[r2SCAN meta-GGA] CaIrAl4 (Pmma) (remark: metallic, and in good metals electrons carry most of the heat): K/μ = 1.53, speed of sound (longitudinal) = 5.71 km/s, vt = 3.37 km/s, average sound speed v_avg = 3.74 km/s, ΘD = 420 K, minimum phonon thermal conductivity = 0.99 W m⁻¹ K⁻¹
[r2SCAN+U] CoVO4 (C2/m): K/μ = 2.03, speed of sound (longitudinal) = 8.23 km/s, vt = 4.49 km/s, average sound speed v_avg = 5.01 km/s, ΘD = 679 K, minimum phonon thermal conductivity = 2.0 W m⁻¹ K⁻¹
[r2SCAN+U] Mn5In3O12 (P1) (remark: metallic, and in good metals electrons carry most of the heat): K/μ = 2.45, speed of sound (longitudinal) = 6.51 km/s, vt = 3.35 km/s, average sound speed v_avg = 3.75 km/s, ΘD = 507 K, minimum phonon thermal conductivity = 1.5 W m⁻¹ K⁻¹
[r2SCAN+rVV10] C12H14CoN4O5Se2 (P-1): K/μ = 3.02, speed of sound (longitudinal) = 3.68 km/s, vt = 1.76 km/s, average sound speed v_avg = 1.98 km/s, ΘD = 268 K, minimum phonon thermal conductivity = 0.83 W m⁻¹ K⁻¹
[r2SCAN+rVV10] Ba2Ca2Bi2S (I4/mmm): K/μ = 1.48, speed of sound (longitudinal) = 3.62 km/s, vt = 2.16 km/s, average sound speed v_avg = 2.39 km/s, ΘD = 215 K, minimum phonon thermal conductivity = 0.41 W m⁻¹ K⁻¹
[r2SCAN+rVV10] Sr2Sn2N (P2_1/m) (remark: metallic, and in good metals electrons carry most of the heat): K/μ = 1.99, speed of sound (longitudinal) = 3.79 km/s, vt = 2.08 km/s, average sound speed v_avg = 2.32 km/s, ΘD = 229 K, minimum phonon thermal conductivity = 0.49 W m⁻¹ K⁻¹
[r2SCAN meta-GGA] KCu2(SO4)2(OH)2 (C2/m): K/μ = 1.75, speed of sound (longitudinal) = 4.52 km/s, vt = 2.57 km/s, average sound speed v_avg = 2.86 km/s, ΘD = 378 K, minimum phonon thermal conductivity = 1.1 W m⁻¹ K⁻¹
[r2SCAN meta-GGA] V12RuSi3 (Pmmm) (remark: metallic, and in good metals electrons carry most of the heat): K/μ = 2.18, speed of sound (longitudinal) = 7.35 km/s, vt = 3.92 km/s, average sound speed v_avg = 4.38 km/s, ΘD = 556 K, minimum phonon thermal conductivity = 1.5 W m⁻¹ K⁻¹
[r2SCAN meta-GGA] NaC2O3N2H3 (P2_1/m): K/μ = 2.04, speed of sound (longitudinal) = 5.28 km/s, vt = 2.88 km/s, average sound speed v_avg = 3.21 km/s, ΘD = 444 K, minimum phonon thermal conductivity = 1.3 W m⁻¹ K⁻¹
[r2SCAN meta-GGA] Sc6P5Se (C2/m) (remark: metallic, and in good metals electrons carry most of the heat): K/μ = 1.41, speed of sound (longitudinal) = 7.33 km/s, vt = 4.43 km/s, average sound speed v_avg = 4.89 km/s, ΘD = 546 K, minimum phonon thermal conductivity = 1.3 W m⁻¹ K⁻¹
[r2SCAN meta-GGA] WPt5 (Cmmm) (remark: metallic, and in good metals electrons carry most of the heat): K/μ = 3.07, speed of sound (longitudinal) = 4.35 km/s, vt = 2.07 km/s, average sound speed v_avg = 2.33 km/s, ΘD = 279 K, minimum phonon thermal conductivity = 0.77 W m⁻¹ K⁻¹
[r2SCAN meta-GGA] ScCo2Ge2 (I4/mmm) (remark: metallic, and in good metals electrons carry most of the heat): K/μ = 1.59, speed of sound (longitudinal) = 5.62 km/s, vt = 3.29 km/s, average sound speed v_avg = 3.65 km/s, ΘD = 444 K, minimum phonon thermal conductivity = 1.1 W m⁻¹ K⁻¹
[r2SCAN meta-GGA] Y5AuZn4 (P4/mmm) (remark: metallic, and in good metals electrons carry most of the heat): K/μ = 1.83, speed of sound (longitudinal) = 4.28 km/s, vt = 2.40 km/s, average sound speed v_avg = 2.68 km/s, ΘD = 281 K, minimum phonon thermal conductivity = 0.63 W m⁻¹ K⁻¹
[r2SCAN+U] Sr2LuWO6 (C2/m): K/μ = 2.41, speed of sound (longitudinal) = 5.62 km/s, vt = 2.90 km/s, average sound speed v_avg = 3.25 km/s, ΘD = 405 K, minimum phonon thermal conductivity = 1.1 W m⁻¹ K⁻¹
[r2SCAN+U] AlCrGeO6 (P42nm): K/μ = 1.71, speed of sound (longitudinal) = 9.26 km/s, vt = 5.30 km/s, average sound speed v_avg = 5.89 km/s, ΘD = 838 K, minimum phonon thermal conductivity = 2.5 W m⁻¹ K⁻¹
[r2SCAN meta-GGA] Pu3Al (Pm-3m) (remark: metallic, and in good metals electrons carry most of the heat): K/μ = 1.51, speed of sound (longitudinal) = 2.99 km/s, vt = 1.77 km/s, average sound speed v_avg = 1.97 km/s, ΘD = 200 K, minimum phonon thermal conductivity = 0.43 W m⁻¹ K⁻¹
[r2SCAN meta-GGA] Ti5VZn4 (P4/mmm) (remark: metallic, and in good metals electrons carry most of the heat): K/μ = 2.19, speed of sound (longitudinal) = 5.80 km/s, vt = 3.09 km/s, average sound speed v_avg = 3.45 km/s, ΘD = 413 K, minimum phonon thermal conductivity = 1.1 W m⁻¹ K⁻¹
[r2SCAN meta-GGA] Sc6CSb2 (Fm-3m) (remark: metallic, and in good metals electrons carry most of the heat): K/μ = 1.92, speed of sound (longitudinal) = 5.42 km/s, vt = 3.01 km/s, average sound speed v_avg = 3.35 km/s, ΘD = 365 K, minimum phonon thermal conductivity = 0.85 W m⁻¹ K⁻¹
[r2SCAN meta-GGA] V2Cr4Al3C3 (C2/c) (remark: metallic, and in good metals electrons carry most of the heat): K/μ = 1.19, speed of sound (longitudinal) = 8.03 km/s, vt = 5.05 km/s, average sound speed v_avg = 5.56 km/s, ΘD = 734 K, minimum phonon thermal conductivity = 2.0 W m⁻¹ K⁻¹
[r2SCAN meta-GGA] Y2Cu4GaSi3 (P-4m2) (remark: metallic, and in good metals electrons carry most of the heat): K/μ = 1.88, speed of sound (longitudinal) = 5.75 km/s, vt = 3.21 km/s, average sound speed v_avg = 3.57 km/s, ΘD = 424 K, minimum phonon thermal conductivity = 1.1 W m⁻¹ K⁻¹
[r2SCAN+rVV10] Pb3SnTe4 (P4/mmm): K/μ = 1.58, speed of sound (longitudinal) = 3.28 km/s, vt = 1.92 km/s, average sound speed v_avg = 2.13 km/s, ΘD = 196 K, minimum phonon thermal conductivity = 0.38 W m⁻¹ K⁻¹
[r2SCAN meta-GGA] CuCr4SnSe8 (F-43m) (remark: metallic, and in good metals electrons carry most of the heat): K/μ = 2.73, speed of sound (longitudinal) = 4.31 km/s, vt = 2.14 km/s, average sound speed v_avg = 2.40 km/s, ΘD = 256 K, minimum phonon thermal conductivity = 0.61 W m⁻¹ K⁻¹
[r2SCAN+rVV10] TiSnS3 (P2_1/m) (remark: metallic, and in good metals electrons carry most of the heat): K/μ = 1.86, speed of sound (longitudinal) = 3.94 km/s, vt = 2.21 km/s, average sound speed v_avg = 2.46 km/s, ΘD = 263 K, minimum phonon thermal conductivity = 0.60 W m⁻¹ K⁻¹
[r2SCAN meta-GGA] Sc3GaS6 (Cmc2_1): K/μ = 2.11, speed of sound (longitudinal) = 6.14 km/s, vt = 3.31 km/s, average sound speed v_avg = 3.70 km/s, ΘD = 406 K, minimum phonon thermal conductivity = 0.97 W m⁻¹ K⁻¹